DFT results

dielectric-dependent PBE0 run on amorphous Sc₀.₉Si₀.₁O₁.₅₅ on 4H-SiC (remark: a learned potential made the glass) finished: computed band gap of the dielectric = 6.165 eV
r²SCAN+rVV10 run on Nb₃S₄ (101̄0) covered by V₅Si₃ (101) finished: work of separation = 2.43 J/m^2, smallest cross-interface atomic separation = 2.25 Å, contact potential difference Φ(V₅Si₃) − Φ(Nb₃S₄) = 0.73 eV
r²SCAN+rVV10 run on Pm-3m TlBr(110) on I4/mmm CaO2(001) finished: work of separation = 0.44 J/m^2, smallest cross-interface atomic separation = 2.96 Å, interface dipole = 0.06 eV
a dielectric-dependent hybrid + spin-orbit coupling run on BiSc0.5In0.5O3/Sr0.5Ca0.5ZrO3 on BiScO3(001) finished: E_v(BiSc₀.₅In₀.₅O₃) - E_v(Sr₀.₅Ca₀.₅ZrO₃) = 1.327 eV, computed band gap E_g of BiSc₀.₅In₀.₅O₃ = 3.562 eV, computed band gap E_g of Sr₀.₅Ca₀.₅ZrO₃ = 6.003 eV